Simulation summary

HSE06@PBE predicts that a (110)-oriented film of ZrSiO₄ (about 9 Å thick, with S for the outermost O) has an electron affinity of 3.65 eV.